First-principles data

Within r²SCAN50, ordered InAs0.25Sb0.75 (Pmm2) is found to have a volume of 32.0 Å³/atom.
Within HSE06 hybrid DFT, LuMg5Pd3Zn3 (Imm2) is found to have a volume of 17.6 Å³/atom.
Within r²SCAN+SOC, Zn2CdS2Se (P3m1) is found to have a volume of 18.4 Å³/atom.
Within SevenNet-0 (machine-learned potential), VCrW (Fmm2) is found to have a volume of 13.6 Å³/atom.
Within DFT (PBEsol), Cs2LiCdF6 (I4/mmm) is found to have a volume of 16.1 Å³/atom.
Within DFT (PBEsol), ScAlWO6 (P-31c) is found to have a volume of 10.4 Å³/atom.
Within AM05, RbMnSe2 (I-4m2) is found to have a volume of 27.6 Å³/atom.
ordered BaS0.5Se0.5 (R-3m) ([0001] axis strained uniaxially by -0.8%) was studied in HSE06 hybrid DFT, where its volume equals 34.5 Å³/atom.